{"formula": "Ta6GaSb", "sg": "Pm-3", "case": "neutral vacancy on the Ga sublattice, 32-atom host supercell", "xc": "PBEsol", "density of states within about 0.4 eV of the Fermi level [states/eV per atom]": 1.019}
{"formula": "SrYPd2", "sg": "Pm", "xc": "revTPSS", "density of states within about 0.4 eV of the Fermi level [states/eV per atom]": 0.541}
{"formula": "δ-WN", "sg": "P-6m2", "xc": "r2SCAN", "density of states within about 0.4 eV of the Fermi level [states/eV per atom]": 0.508}
{"formula": "MoAlB4", "sg": "Immm", "xc": "PBEsol", "density of states within about 0.4 eV of the Fermi level [states/eV per atom]": 0.285}
{"formula": "IrGe2", "sg": "C2/m", "xc": "r2SCAN+SOC", "remark": "doubtful", "density of states within about 0.4 eV of the Fermi level [states/eV per atom]": 0.323}
{"formula": "Sr2Cu3S3O2", "sg": "Imm2", "xc": "PBEsol", "density of states within about 0.4 eV of the Fermi level [states/eV per atom]": 0.471}
{"formula": "L12 FePt3", "sg": "Pm-3m", "case": "Hf substituting for Pt, 1 in 24", "xc": "r2SCAN", "remark": "not the ground state", "density of states within about 0.4 eV of the Fermi level [states/eV per atom]": 0.716, "spin polarisation near the Fermi level [%]": -35.50, "largest spin moment on one atom [μB]": 3.579}
{"formula": "SrPtAl2Si", "sg": "I4mm", "case": "neutral Pt-on-Al antisite, 25-atom host supercell", "xc": "SG4", "density of states within about 0.4 eV of the Fermi level [states/eV per atom]": 0.359}
{"formula": "SrIr2GaSn", "sg": "Cmme", "case": "Bi-for-Sn substitution, substituted fraction x = 1/6", "xc": "HSE06", "density of states within about 0.4 eV of the Fermi level [states/eV per atom]": 0.350}
{"formula": "Ta4B3Sn", "sg": "P63/mmc", "xc": "r2SCAN+SOC", "density of states within about 0.4 eV of the Fermi level [states/eV per atom]": 0.231}
{"formula": "K2HfTaO6", "sg": "Fm-3m", "case": "Rb substituting for K, 1 in 8", "xc": "PBEsol", "density of states within about 0.4 eV of the Fermi level [states/eV per atom]": 0.500}
{"formula": "CaCu4Al7Pb", "sg": "C2", "case": "dopants close together", "xc": "r2SCAN+rVV10+SOC", "density of states within about 0.4 eV of the Fermi level [states/eV per atom]": 0.251}
{"formula": "In5AlN5As", "sg": "P1", "xc": "PBEsol", "density of states within about 0.4 eV of the Fermi level [states/eV per atom]": 0.074}
{"formula": "Zr5Ti3N8", "sg": "P2/m", "case": "neutral Ti-on-Zr antisite (site 3 of 3), 32-atom host supercell", "xc": "PBEsol", "density of states within about 0.4 eV of the Fermi level [states/eV per atom]": 0.382}
{"formula": "HfZrCS", "sg": "P63mc", "xc": "MS-PBEl", "density of states within about 0.4 eV of the Fermi level [states/eV per atom]": 0.212}
{"formula": "Y4Hf4Zn7Cd", "sg": "C2/m", "case": "far configuration", "xc": "HSE06", "density of states within about 0.4 eV of the Fermi level [states/eV per atom]": 0.476}
{"formula": "ScCu2Ag3", "sg": "Imm2", "xc": "HSE06", "density of states within about 0.4 eV of the Fermi level [states/eV per atom]": 0.434}
{"formula": "HfSbTe", "sg": "C2/m", "case": "neutral Sb vacancy, 30-atom cell", "xc": "PBEsol", "density of states within about 0.4 eV of the Fermi level [states/eV per atom]": 0.302}
{"formula": "Y2Ni4CuAs3", "sg": "P-4m2", "case": "neutral vacancy on the Ni sublattice (site 2 of 3), 30-atom host supercell", "xc": "r2SCAN", "density of states within about 0.4 eV of the Fermi level [states/eV per atom]": 0.515}
{"formula": "BaRh3Ge2", "sg": "P6/mmm", "case": "La-for-Ba substitution, substituted fraction x = 1/6", "xc": "vdW-DF3-opt1", "density of states within about 0.4 eV of the Fermi level [states/eV per atom]": 0.357}
{"formula": "Zr3TiN4", "sg": "C2/m", "case": "O-for-N substitution (next to 2 Ti and 4 Zr), 6.25% O substitution", "xc": "MS1", "density of states within about 0.4 eV of the Fermi level [states/eV per atom]": 0.365}
{"formula": "WC-type ZrTe", "case": "Se-for-Te substitution, substituted fraction x = 1/18", "xc": "r2SCAN+D3(BJ)-ATM+SOC", "density of states within about 0.4 eV of the Fermi level [states/eV per atom]": 0.223}
{"formula": "LaRh6Sn4", "sg": "P-6m2", "case": "Sb-for-Sn substitution (9-fold site), substituted fraction x = 1/12", "xc": "MS-B86bl", "density of states within about 0.4 eV of the Fermi level [states/eV per atom]": 0.470}
{"formula": "AgCu4F8", "sg": "C2/m", "case": "neutral Cu vacancy (site 1 of 2), 26-atom cell", "xc": "r2SCAN", "density of states within about 0.4 eV of the Fermi level [states/eV per atom]": 0.237, "spin polarisation near the Fermi level [%]": -62.73, "net spin moment of the cell [μB]": 7, "largest spin moment on one atom [μB]": 0.773}
{"formula": "PtAu3B4", "sg": "C222", "xc": "r2SCAN", "density of states within about 0.4 eV of the Fermi level [states/eV per atom]": 0.257}
{"formula": "Zr4Zn3Al", "sg": "P4/mmm", "case": "neutral interstitial B atom, 32-atom host supercell", "xc": "PBEsol", "density of states within about 0.4 eV of the Fermi level [states/eV per atom]": 0.671}
{"formula": "Cu4In", "sg": "C2/c", "case": "Mg substituting for In, 1 in 6", "xc": "HISS", "density of states within about 0.4 eV of the Fermi level [states/eV per atom]": 0.217}
{"formula": "YbNi2Si2", "sg": "I4/mmm", "case": "neutral vacancy on the Si sublattice, 25-atom host supercell", "xc": "HSE06", "density of states within about 0.4 eV of the Fermi level [states/eV per atom]": 0.512}
{"formula": "Mn14FeCo", "sg": "P4/mmm", "case": "neutral vacancy on the Mn sublattice (site 2 of 5), 32-atom host supercell", "xc": "PBEsol", "remark": "doubtful: two programs disagree under PBEsol", "density of states within about 0.4 eV of the Fermi level [states/eV per atom]": 1.296, "spin polarisation near the Fermi level [%]": 2.33, "net spin moment of the cell [μB]": 4.832, "largest spin moment on one atom [μB]": 1.681}
{"formula": "YPt2Ni3", "sg": "P6/mmm", "case": "neutral Y-on-Pt antisite, 36-atom host supercell", "xc": "r2SCAN", "density of states within about 0.4 eV of the Fermi level [states/eV per atom]": 0.761, "spin polarisation near the Fermi level [%]": -39.85, "largest spin moment on one atom [μB]": 0.555}
{"formula": "Ca2RhIn3", "sg": "R-3m", "case": "Ti-for-Ca substitution, substituted fraction x = 1/8", "xc": "HSE06", "density of states within about 0.4 eV of the Fermi level [states/eV per atom]": 0.407, "spin polarisation near the Fermi level [%]": 2.09, "largest spin moment on one atom [μB]": 1.756}
{"formula": "BaGe2", "sg": "P6/mmm", "xc": "HSE06", "remark": "doubtful", "density of states within about 0.4 eV of the Fermi level [states/eV per atom]": 0.465}